Compound & Symmetry & Theory & Remark & E_mix (ref. Nb₂As₃P and Ta₂As₃P, both C2/m) [meV per atom] \\
\hline
monoclinic ordered Ta₀.₇₅Nb₀.₂₅As₁.₅P₀.₅ & Cm, #8 & DFT-PBE & - & 2.940 \\
monoclinic ordered Ta₀.₅Nb₀.₅As₁.₅P₀.₅ & Cm, #8 & LDA (VWN) & doubtful: it includes the strain energy of another functional's geometry & -0.341 \\